Calculated properties

(01-1)-oriented triclinic Gd2Si2O7 surface, top layer 3 O, then O, from the bulk band edges by HSE06 => EA 1.94 eV
(101)-oriented Cd2SnGeP4 surface (space group I-4), top layer half a layer of P, then Cd, P and Sn, from the bulk band edges by HSE06 => EA 3.64 eV
K2SnSe3 (space group P-1), (001) surface, ending in Se over K, from the bulk band edges by r2SCAN+rVV10 => EA 2.98 eV
Ca3Co2O6 (space group C2/c), (11-1) surface, ending in 2 Ca over 2 O, from the bulk band edges by HSE06 => EA 1.56 eV
goethite (FeO(OH)), (001) surface, top layer H, then half a layer of O, half a layer of O and Fe, from the bulk band edges by r2SCAN+U => EA 4.78 eV
(110)-oriented KF·2H2O surface (space group Pmc2_1), top layer H, then 2 O, from the bulk band edges by r2SCAN+rVV10 => EA 0.77 eV
BaGa(BO3)F2 (space group P63/m), (0001) surface, ending in GaBO3 over F, from the bulk band edges by HSE06 => EA 1.37 eV
(101)-oriented spinel ZnMn2O4 surface, top layer half a layer of Mn, then Zn, from the bulk band edges by HSE06 => EA 2.04 eV
(010)-oriented CsCu2Sc3Te6 surface (space group C2/m), top layer CsCu2Sc3Te6, then CsCu2Sc3Te6, from the bulk band edges by HSE06 => EA 3.91 eV
(111)-oriented LaNiSb surface (space group F-43m), top layer half a layer of La, then Sb, from the bulk band edges by HSE06 => EA 1.43 eV
(010)-oriented CuCdVO4 surface (space group Cmcm), top layer 2 O, then Cu, from the bulk band edges by r2SCAN => EA 4.41 eV
(331)-oriented vacancy-ordered double perovskite Cs2TeCl6 surface, top layer 2 Cl (out of CsCl3), then CsCl (out of CsCl3) and Te, from the bulk band edges by r2SCAN+rVV10 => EA 3.78 eV
(100)-oriented BaLaMgRuO6 surface (space group I-4), top layer 2 O, then BaLaMgRuO2, from the bulk band edges by r2SCAN => EA 4.44 eV
Cu10Hg3Zn2Sn5S20 (space group C2), (20-1) surface, ending in S (out of CuS2) over Zn, S, Cu, S, Sn, CuS2, Hg, CuS2, Sn, S, Cu, S, Zn, CuS2 and Sn, from the bulk band edges by r2SCAN => EA 5.50 eV
(021)-oriented Mg2Nb2O7 surface (space group C2/m), top layer O, then O, from the bulk band edges by r2SCAN => EA 4.74 eV
(010)-oriented Zn2SiO4 surface (space group Pbca), top layer O, then Zn, from the bulk band edges by HSE06 => EA 4.26 eV